DFT results

According to HSE06-D3(BJ)//r²SCAN+rVV10, a neutral S atom on C's site in H-covered diamond(110) (1.07 nm² cell) (remark: r2SCAN+rVV10 missed its lab check; a carrier lies partly on the slab's underside; includes a rearrangement of the surface; its electronic state is in doubt; the reference's carrier lies at the surface, so it depends on that one's depth) has a segregation energy from the fifth atomic layer to the top atomic layer, with that site's H gone to the gas as ½ H2 (negative if favourable) of -6.26 eV.